Relaxed structures from a DFT study of Si on B's site next to Si on B's site in BN (P63/mmc); at the measured lattice

They can include metastable forms, forms that only their symmetry keeps from distorting, and reference structures, such as a clean host or a free molecule. Many lattices were held, and may come from another functional. Learned potentials proposed many of the starting structures, and made any amorphous part.

A supercell with the defect (82 B, 84 N and 2 Si atoms), relaxed in r2SCAN:
168
Lattice="-8.764 6.5056 -6.661 -8.764 6.5056 6.661 8.764 6.5056 -6.661" pbc="T T T"
N 0.07 11.748 -11.957
Si -2.534 10.651 -10.882
B -2.499 11.474 -8.922
N -3.765 12.286 -8.589
N -1.233 12.284 -8.605
B -3.75 13.71 -8.512
B -1.248 13.709 -8.524
N -2.499 14.455 -8.537
B 3.755 9.419 -8.374
B -4.989 11.583 -8.401
B -0.01 11.578 -8.422
B -6.252 13.746 -8.356
N -5.003 14.461 -8.4
B -4.998 15.9 -8.37
B -6.245 9.418 -8.316
B 1.246 9.41 -8.319
N -5.002 10.128 -8.3
N 0.001 10.124 -8.322
N 2.507 10.134 -8.348
N -6.258 12.304 -8.34
N -6.255 16.636 -8.327
B -3.741 9.397 -8.21
B -1.258 9.395 -8.217
N -2.5 10.092 -8.231
Si 7.485 6.011 -5.933
N -10.043 7.627 -5.485
B 4.887 6.079 -5.271
N 4.948 7.527 -5.256
B 6.202 8.271 -5.263
N -7.541 7.485 -5.158
B -8.777 8.261 -5.213
B -7.492 6.029 -5.146
B 3.702 8.239 -5.09
N -6.257 5.309 -5.015
N -3.773 5.312 -4.981
N -1.286 5.315 -4.985
N 1.201 5.322 -4.983
N 3.681 5.331 -5.006
B -5.015 6.038 -4.988
B -2.529 6.039 -4.973
B -0.042 6.044 -4.977
B 2.442 6.053 -4.998
N -5.034 7.482 -4.989
N -2.534 7.482 -4.953
N -0.037 7.488 -4.962
N 2.459 7.501 -5.028
B -6.284 8.206 -5.042
B -3.783 8.205 -4.971
B -1.286 8.209 -4.961
B 1.21 8.217 -4.989
N -6.286 9.649 -5.006
N -3.783 9.647 -4.976
N -8.786 9.683 -5.041
N -1.284 9.651 -4.965
N 1.214 9.661 -4.984
N 3.714 9.678 -5.026
B -10.048 10.403 -5.02
B -7.529 10.388 -4.997
B -5.03 10.368 -4.996
B -2.533 10.372 -4.994
B -0.037 10.378 -4.986
B 2.461 10.39 -4.995
N -7.531 11.825 -4.97
N -5.027 11.81 -5
N -2.53 11.815 -4.998
N -0.035 11.821 -4.994
B -6.273 12.535 -4.987
B -3.778 12.534 -5.02
B -1.285 12.54 -5.028
N -6.265 13.974 -4.983
N -3.774 13.979 -5.03
B -5.019 14.702 -5.014
B -2.529 14.707 -5.041
N -7.479 16.127 -4.984
N -5.009 16.148 -5.013
B -8.718 16.828 -4.996
B -6.249 16.869 -5.011
N -10.046 11.841 -4.945
B -8.785 12.549 -4.942
N -8.776 13.987 -4.914
B -7.511 14.689 -4.947
B -10.023 14.725 -4.801
N -9.952 16.16 -4.738
N -8.76 7.954 -1.759
B -11.263 9.385 -1.771
B -2.501 2.927 -1.739
B 0.009 2.927 -1.72
N -3.752 3.637 -1.722
N -1.248 3.64 -1.719
N 1.257 3.635 -1.691
B -6.261 5.076 -1.68
B -3.754 5.085 -1.684
B -1.248 5.089 -1.679
B 1.26 5.084 -1.671
N -7.506 5.794 -1.701
N -5.004 5.802 -1.669
N -2.501 5.809 -1.662
N 0.003 5.807 -1.657
B -7.511 7.237 -1.716
B -5.007 7.247 -1.659
N -6.256 7.967 -1.68
N 1.255 7.972 -1.658
B -8.763 9.395 -1.722
B -6.26 9.409 -1.674
N -12.515 10.12 -1.716
N -10.013 10.119 -1.72
N -7.509 10.127 -1.688
N -5.005 10.139 -1.654
B -15.008 11.571 -1.654
B -12.511 11.562 -1.652
B -10.013 11.562 -1.651
B -7.511 11.571 -1.67
B -5.013 11.58 -1.681
N -6.257 12.302 -1.686
N -3.751 12.311 -1.671
B -6.262 13.749 -1.684
B -3.76 13.759 -1.711
N -5.004 14.475 -1.724
N -2.498 14.48 -1.73
B -2.502 7.254 -1.634
B 0.005 7.251 -1.639
N -3.753 7.975 -1.638
N -1.249 7.98 -1.613
B -3.759 9.416 -1.631
B -1.251 9.417 -1.582
B 1.264 9.41 -1.642
N -2.5 10.148 -1.586
N 0.003 10.147 -1.577
N -13.767 12.291 -1.638
N -11.264 12.284 -1.609
N -8.76 12.289 -1.634
B -13.763 13.738 -1.595
B -8.761 13.735 -1.592
B -1.245 13.809 -1.613
N -15.019 14.469 -1.64
N -7.508 14.465 -1.638
B -2.543 11.571 -1.496
B 0.044 11.57 -1.51
B -11.263 13.731 -1.538
N -12.52 14.448 -1.514
N -10.008 14.447 -1.516
N -1.243 12.338 -1.215
N -2.704 11.809 1.132
N -2.547 3.186 1.594
N -10.046 7.479 1.621
B -8.801 8.206 1.628
N -11.291 9.647 1.636
N -8.806 9.651 1.633
B -10.049 10.375 1.644
B -3.8 3.903 1.656
N -6.299 5.325 1.679
N -3.791 5.341 1.721
B -7.551 6.042 1.662
B -5.049 6.052 1.71
N -7.553 7.484 1.657
N -5.054 7.489 1.739
B -6.306 8.21 1.694
N -6.326 9.654 1.677
B -12.533 10.372 1.652
B -7.565 10.381 1.652
B -2.535 6.069 1.771
B -5.087 10.374 1.783
N -2.533 7.511 1.875
B -3.812 8.221 1.892
N -3.889 9.638 2.045
N -7.507 5.8 5.034
B -7.495 7.252 5.003
N -8.757 7.974 4.955
